compound, system, theory, remark, Al–O distance for the scissile bond (attacked to departing atom) [Å], distance from the molecule-derived N to the attacked Al site [Å], separation of the migrating hydrogen from the molecule-derived nitrogen [Å], O···H distance (leaving atom to transferred atom) [Å]
a-Al2SiO5, "reaction Al-O + NH3 → Al-NH2 + H-O of one molecule with one Al-O bond, final state of the reaction at one typical site: 1.8 Å bond, attacked Al with 4 O neighbors, leaving O with 3 Al neighbors, angles to the bond 123° and 127°", r2SCAN+rVV10, a learned potential made the glass; other bonds change too; the attacked bond doesn't fully break, 1.98, 1.94, 2.62, 1.01